{"formula": "amorphous InGaZnO4 with a low mass density of 5.24 g cm⁻³", "case": "O atom (bonded to 2 In and 1 Ga; 3.78 Å from the defect) at interstitial H (charge -1; as H on metal; nearest metals Ga at 1.6 Å, In at 2.7 Å, Ga at 2.7 Å, Ga at 2.9 Å and Zn at 2.9 Å)", "xc": "HSE06 on r2SCAN geometries", "remark": "such values missed their lab check; a learned potential made the glass; usually not the lowest form at this charge", "C_Q(¹⁷O) [MHz]": 3.42}